| Compound | Symmetry | Method | States at the Fermi level [per eV per atom] |
|---|---|---|---|
| MgCr₃Pd₁₂ | P4/mmm | r2SCAN meta-GGA | 1.21 |
| SrNb₂Ir₂ | I4/mmm | r2SCAN meta-GGA | 0.52 |
| Sr₂Cu₂In | Cmmm | r2SCAN meta-GGA | 0.62 |
| D88 Zr₅Si₃ | - | r2SCAN meta-GGA | 0.37 |
| V₄C₂SbAs | P6̄m2 | r2SCAN meta-GGA | 0.40 |
| Rb₄Pa₃USe₈ | R3̄m | r2SCAN+rVV10 | 0.35 |
| MnTeSe₄ | P2/m | r2SCAN+rVV10 | 0.26 |
| Mg₂Cu | Fddd | r2SCAN meta-GGA | 0.28 |